Formula	Space group	Method	E_form [eV atom⁻¹]
Ca5NbO6	C2/m, #12	r²SCAN	-2.84
Au2TaTi5	P-4m2, #115	LDA	-0.40